Calculated properties

compound & case & method & remark & Hf 4f7/2 chemical shift referenced to the substrate's own Hf 4f7/2 line [eV] & initial-state part of BE(Hf 4f7/2) − BE(substrate Hf 4f7/2) [eV] & Hf 4f7/2 core-level shift from the substrate line (final-state part only) [eV] \\
\hline
clean monoclinic HfO$_{2}$($\bar{1}$11) surface & surface Hf atom (bonded to 6 O, and to Cl of the adsorbate; 1.3 Å below the adsorbate-free surface's top heavy atom; one of 3 alike) beside reacted SiMe2Cl2 (split into C2H6ClSi (on Hf and O) and Cl (on Hf)), adsorbate coverage of 0.76 per nm² & r2SCAN ΔSCF on r2SCAN+rVV10 geometries & its lab check passed, but had no case like this; other products may be lower; less sure for a transition metal in a compound & 0.14 & 0.11 & 0.03 \\